Computed values

tetragonal lithium metaborate / BEEF-vdW / ΔHf: -2.38 eV/atom; vs experimental value: LiBO2 (P21/c): formation enthalpy -1019.2 kJ/mol, or -2.6409 eV/atom (298.15 K)